First-principles data

a (100) superlattice of anatase TiO2 and GeO2, 3 and 1 cation planes in turn, stress-free; DFT-PBEsol (remark: not checked against measurements); energy relative to 0.75 anatase TiO2 + 0.25 rutile GeO2: 69.8 meV per formula unit